crystal & symmetry & case & theory & remark & result \\
\hline
trigonal CsK$_2$Sc(PO$_4$)$_2$ & P$\bar{3}$m1 & evaluated at temperature T = 300 K & r2SCAN & - & intragrain lattice thermal conductivity along a for a grain size of 100 nm 1.8 W/mK; κ$_L$ ∥ b (within one 100 nm grain) 1.8 W/mK; phonon thermal conductivity in the c direction inside one 100 nm grain 0.88 W/mK \\
rhombohedral Zr$_2$Ir$_3$Ge & R$\bar{3}$m & - & r2SCAN & - & principal EFG component V$_{zz}$ at the Ir site -15.1 ×10²¹ V/m²; iridium electric field gradient (EFG) asymmetry parameter 0.67 \\
monoclinic Dy$_2$OS$_2$ & P2$_1$/c & $\mathrm{O_{S}}$ defect, 4e position (0.18, 0.63, 0.58), grown under conditions most conducive to this defect & r2SCAN with HSE06 band edges & - & E$_f$(q = +1, E$_F$ = E$_{VBM}$) 1.16 eV; E$_f$(q = 0, E$_F$ = E$_{VBM}$) 1.43 eV \\
orthorhombic Sc$_3$CuZn & Cmcm & - & r2SCAN & - & A$_U$ 0.29 \\
tetragonal Fe$_4$CoRh$_3$ & P4/mmm & - & r2SCAN + spin-orbit coupling & - & MAE/V -0.023 MJ/m³; E$_{MCA}$ -0.0030 meV per magnetic atom \\
monoclinic Sc$_5$O$_2$ & C2/c & - & r2SCAN & - & ρλ figure of merit along the worst transport axis 145 ×10⁻¹⁶ Ω m² \\
Ti4AuZn3 & Pmma & - & r2SCAN & - & principal EFG component V$_{zz}$ at the Au site -16.3 ×10²¹ V/m²; gold electric field gradient (EFG) asymmetry parameter 0.40; unsigned quadrupole coupling constant (QCC) of Au 216 MHz; highest ν$_{NQR}$(Au) 111 MHz \\
La12Co6Si & Im-3 & - & r2SCAN & - & mean spins by Hirshfeld partitioning (Co) 0.82 μB \\
strontium hexagallate magnetoplumbite & - & valence-band holes & r2SCAN + spin-orbit coupling & - & 600 K Seebeck coefficient when doped to 1e+18 carriers per cubic centimeter 728 uV/K; 600 K Seebeck coefficient when doped to 1e+19 carriers per cubic centimeter 530 uV/K; 600 K Seebeck coefficient when doped to 1e+20 carriers per cubic centimeter 334 uV/K; 600 K Seebeck coefficient when doped to 1e+21 carriers per cubic centimeter 155 uV/K \\
orthorhombic Y$_2$FeNi$_9$ & Cmmm & - & r2SCAN + spin-orbit coupling & - & MAE/V 0.061 MJ/m³; E$_{MCA}$ 0.020 meV per magnetic atom; magnetic anisotropy field H$_K$ 0.35 T; hardness parameter κ 0.62; BH_max limit 39 kJ/m³ \\
tetragonal CsBa$_2$Ni$_2$H$_{11}$ & I4/mmm & - & r2SCAN shifted to the HSE06 gap & - & direct absorption onset at α = 10 μm⁻¹ 1.44 eV; direct absorption coefficient at 589 nm 26 per μm \\
trigonal ordered Mg$_{0.2}$Zn$_{0.8}$Se & P3m1 & valence-band holes & r2SCAN + spin-orbit coupling & - & 900 K Seebeck coefficient when doped to 1e+18 carriers per cubic centimeter 648 uV/K; 900 K Seebeck coefficient when doped to 1e+19 carriers per cubic centimeter 451 uV/K; 900 K Seebeck coefficient when doped to 1e+20 carriers per cubic centimeter 264 uV/K; 900 K Seebeck coefficient when doped to 1e+21 carriers per cubic centimeter 121 uV/K \\
monoclinic Y$_8$IrZn$_2$ & C2/m & 193Ir Mössbauer resonance & r2SCAN & - & Ir quadrupole splitting -1.40 mm/s; principal EFG component V$_{zz}$ at the Ir site -8.63 ×10²¹ V/m²; iridium electric field gradient (EFG) asymmetry parameter 0.59 \\
triclinic Mg$_{13}$Au$_2$ & P$\bar{1}$ & - & r2SCAN & - & principal EFG component V$_{zz}$ at the Au site -5.63 ×10²¹ V/m²; gold electric field gradient (EFG) asymmetry parameter 0.70; unsigned quadrupole coupling constant (QCC) of Au 74.5 MHz; highest ν$_{NQR}$(Au) 40.2 MHz \\
double perovskite calcium magnesium tungstate & - & $\mathrm{V_{W}}$ defect, at the allowed chemical potentials that minimize its formation energy & r2SCAN with HSE06 band edges & - & E$_f$(q = -2, E$_F$ = E$_{VBM}$) 13.02 eV \\
Ir2InSi & P2/m & 193Ir Mössbauer spectrum & r2SCAN & - & Ir quadrupole splitting 1.01 mm/s; principal EFG component V$_{zz}$ at the Ir site 6.31 ×10²¹ V/m²; iridium electric field gradient (EFG) asymmetry parameter 0.50 \\
monoclinic Ca$_2$LaNbO$_6$ & Pc & $\mathrm{V_{Ca}}$ defect, 2a position (0.23, 0.25, 0.75), optimal growth conditions for forming this defect & r2SCAN with HSE06 band edges & further charges may be stable & E$_f$(q = -1, E$_F$ = E$_{VBM}$) 4.69 eV \\
B-niobia & - & $\mathrm{Cl_{O}}$ defect, Wyckoff site 8f, x = 0.11, y = 0.45, z = 0.97 & r2SCAN with HSE06 band edges & further charges may be stable & (+/0) defect level above the top of the valence band 3.52 eV; (+/0) defect level below the bottom of the conduction band 0.55 eV \\
cubic TiCo$_2$Zn & Fm$\bar{3}$m & - & r2SCAN & The state that began with all its spins parallel has lost its moments, and lies 40 meV per spin above this order in r2SCAN, which is far less than parallel spins do in the model. So its spins don't follow the model, and none of these values can be relied on & mean spins by Hirshfeld partitioning (Co) 1.10 μB \\
monoclinic Fe$_2$Rh$_6$Ir & C2/m & 193Ir Mössbauer resonance & r2SCAN & - & Ir quadrupole splitting 0.82 mm/s; principal EFG component V$_{zz}$ at the Ir site 4.95 ×10²¹ V/m²; iridium electric field gradient (EFG) asymmetry parameter 0.71 \\
tetragonal MnRh$_6$Ga & P4/mmm & - & r2SCAN + spin-orbit coupling & - & MAE/V -0.51 MJ/m³; E$_{MCA}$ -0.35 meV per magnetic atom \\
a-ScO$_{1.29}$N$_{0.14}$ on top of 4H-SiC & - & - & r2SCAN with hybrid band edges & a learned potential made the glass; this method failed a lab check: barrier for electrons & band offset CBM(Sc$_1$O$_{1.29}$N$_{0.14}$) − CBM(4H-SiC) 0.236 eV \\
monoclinic Sc$_4$NBrCl$_4$ & C2/m & - & r2SCAN & - & nitrogen electric field gradient (EFG) asymmetry parameter 0.12 \\
Ni$_{0.625}$Zn$_{0.375}$WO$_4$ & P2/c & statistically disordered mixed crystal & r2SCAN+U & - & net spin magnetic moment per atom 0.00 μB/atom \\